At the DFT-r2SCAN level, the 193Ir Mössbauer spectrum of NiIr2Pt [P4mm] shows a mean isomer shift δ with respect to metallic iridium of 0.13 mm/s.